Computed values

H-covered diamond(001)-2×1, neutral P atom on C's site, 1.01 nm² surface cell by r2SCAN+rVV10 (remark: a carrier lies partly on the slab's underside) => average phosphorus–host bond length (phosphorus in the second atomic layer) 1.82 angstrom
reaction CN* → C* + N* on Ir(111) precovered with 7.8 CH per nm², surface cell area 1.03 nm² by r2SCAN+rVV10//rev-vdW-DF2 (remark: the same calculation in rev-vdW-DF2 missed its lab check on clean surfaces' barriers; the barrier may be too high, as the path starts above the reactants' lowest state) => energy barrier for the surface reaction from the adsorbed initial state 3.16 eV, reverse barrier height, Eb,rev, from products at infinite separation on the surface 2.06 eV, TS energy shift, covered minus clean surface, gas-referenced 1.58 eV
a Ge dangling bond (backed by two Si and one Ge) near the interface of SiO2 on relaxed Si0.25Ge0.75(001), 1.4 Å into the Si0.25Ge0.75 from interface 1, total charge +1, reaction: Ge-H + H in a bond of the channel → bare Ge + H2 by HISS (remark: one path at one site in one model; the reactants have a lower arrangement; the same calculation in HSE06 missed its lab check) => Ea (forward) 0.95 eV, energy of reaction (final minus initial state) -0.01 eV
amorphous InGaZnO4 (cooled at 270 K/ps), O atom (bonded to 1 In and 2 Zn at 1.89 to 2.08 Å), defect-free, quenched sample 6 by r²SCAN (remark: such values missed their lab check; a learned potential made the glass) => C_Q(¹⁷O) 4.48 MHz, asymmetry ηQ of the quadrupole coupling tensor 0.65
reaction Al(C2H5)(Cp)* → Al(Cp)* + C2H5* on Al-terminated RuAl(100) by harmonic transition-state theory on rev-vdW-DF2 (remark: this method missed its lab check on barriers) => log10 k_fwd (s⁻¹) at 200 °C 6.9, log10 k_fwd (s⁻¹) at 300 °C 8.2, log10 k_fwd (s⁻¹) at 400 °C 9.2, log10 of the site-normalized backward rate constant in s⁻¹ at unit coverages, 300 °C 10.3
elementary step CH3CH2CH2CH3* + * → CH3CH2CH2CH2* + H* on Ru(10-15) by r2SCAN+rVV10//rev-vdW-DF2 (remark: not checked against measurements) => surface reaction energy ΔE, each adsorbate in its own cell -0.36 eV
cyclopentadiene adsorbed on Al/Ni-terminated NiAl(110) by r2SCAN+rVV10//rev-vdW-DF2 (remark: the same calculation in rev-vdW-DF2 missed its lab check) => adsorption energy (negative values indicate binding) -0.94 eV, formation energy relative to CH4(g) and H2(g) 5.83 eV
SiF4 adsorbed on a bare anatase TiO2(101) slab, coverage 0.86 per nm², reacted: split into SiF3 (on O and Ti) and F (on Ti), 1 Si-F bond opened by r2SCAN+rVV10 (remark: not checked against measurements; other products may be lower) => E_ads for reactive adsorption from the gas phase (negative if exothermic) -1.29 eV
4H-SiC, C self-interstitial, 4H polytype, charge +1, spin 1/2, about C1 symmetry, nucleus: Si with 4 C at 1.83 to 1.88 Å, 2.58 Å from the atom with the most spin, mean of 2 alike by DD-PBE0 on HSE06 geometries (remark: the isotropic part lacks core polarization) => ²⁹Si a_iso -67.4 MHz, ²⁹Si dipolar hyperfine coupling T (A∥ = a_iso + 2T) -6.79 MHz
Mo(110) with a (2×1) array of threefold-coordinated O adatoms at a coverage of 0.5 ML, RuO4 adsorbed, 1.12 nm² supercell by transition-state theory on optB88-vdW//r2SCAN+rVV10 (remark: not checked against measurements; includes a rearrangement of the surface; the adsorbed molecule has a nearly broken bond) => Arrhenius activation energy Ea,des for desorption of the intact molecule, T = 250 °C 6.33 eV, log10 of the rate constant for non-dissociative desorption in s⁻¹ at 150 °C -57.7, log10 of the rate constant for non-dissociative desorption in s⁻¹ at 250 °C -43.3, log10 of the rate constant for non-dissociative desorption in s⁻¹ at 350 °C -33.5, log10 of the rate constant for non-dissociative desorption in s⁻¹ at 450 °C -26.5
isolated neutral Ar–Hg diatomic system, ΔE = E_pair − ΣE_atom, lowest electronic state identified by scalar-relativistic ωB97M-V (remark: not checked against measurements) => interaction potential at an internuclear distance of 1.3 Å 50.08 eV, interaction potential at an internuclear distance of 1.4 Å 34.62 eV, interaction potential at an internuclear distance of 1.5 Å 24.14 eV, interaction potential at an internuclear distance of 1.6 Å 16.98 eV, interaction potential at an internuclear distance of 1.8 Å 8.648 eV, interaction potential at an internuclear distance of 2 Å 4.553 eV
the reaction P2* → 2 P* on Si-terminated PtSi(011) (axes b < a < c) by r2SCAN+rVV10//rev-vdW-DF2 (remark: not checked against measurements) => surface reaction energy ΔE, each adsorbate in its own cell 0.80 eV
C dangling bond back-bonded to three Si atoms near the Al2O3/4H-SiC(0001) interface, 1.0 Å into the 4H-SiC from interface 2, the C face, (000-1), of 4H-SiC against Al2O3, total charge +1, reaction: among the atoms of C-H + H in a bond of the channel, a step that breaks C-Si, C-H and Si-H and forms C-H, C-Si and O-Al by r²SCAN (remark: one path at one site in one model; a more direct path may be much lower; only H's modes are counted; the same calculation in HSE06 missed its lab check) => ΔZPE of the forward barrier for H -0.110 eV, ΔE_ZPE‡ (forward, D) -0.078 eV, ZPE correction to the reverse activation energy (H) -0.108 eV, zero-point energy correction to the reverse barrier for deuterium -0.077 eV, zero-point energy contribution to ΔE of reaction, with hydrogen -0.002 eV, ZPE correction to the reaction energy (D) -0.001 eV
amorphous In-Ga-Zn oxide (In:Ga:Zn = 1:1:4), In atom (bonded to 5 O; 3.44 Å from the defect) at an O vacancy (charge 0; the missing O was bonded to 4 Zn; nearest metals Zn at 1.7 Å, Zn at 1.9 Å, Zn at 1.9 Å, Zn at 3.0 Å and In at 3.4 Å) by r²SCAN (remark: not checked against measurements; a learned potential made the glass; with the core hole its sign may differ) => initial-state In 1s core-level shift (CLS) from the mean In binding energy in the defect-free film 0.03 eV, In 1s BE shift (initial state only, same atom, defective minus pristine) -0.03 eV
amorphous In-Ga-Zn-O (In:Ga:Zn = 5:1:3), Zn atom (bonded to 4 O; 3.30 Å from the defect) at an O vacancy (charge +2; the missing O was bonded to 2 In and 2 Zn; nearest metals Zn at 2.3 Å, In at 2.6 Å, Zn at 2.8 Å, In at 2.8 Å and Ga at 3.1 Å) by LAK on r2SCAN geometries (remark: such values missed their lab check; a learned potential made the glass; includes a lasting rearrangement of the glass) => electric quadrupole interaction constant C_Q(⁶⁷Zn) -21.6 MHz
indium gallium oxide (amorphous, 2 In per 1 Ga), In atom (bonded to 5 O at 2.06 to 2.27 Å), pristine structure from quench run 1 by r²SCAN (remark: such values missed their lab check, which had only other elements; a learned potential made the glass) => ¹¹⁵In quadrupolar coupling constant C_Q -269 MHz, asymmetry ηQ of the quadrupole coupling tensor 0.42